First-principles data

r2SCAN+rVV10 predicts that TlNbO2F2 (Pc) has a shear modulus of 23 GPa and a Young's modulus of 62 GPa. r2SCAN predicts that HgCdZn₂S₄ (I4̄2m) has a shear modulus of 23 GPa and a Young's modulus of 63 GPa. r2SCAN gives NbZn2Ga (P42/mmc) a shear modulus of 89 GPa and a Young's modulus of 220 GPa. r2SCAN+U gives CaPbFeNbO6 (R3) a shear modulus of 66 GPa and a Young's modulus of 171 GPa.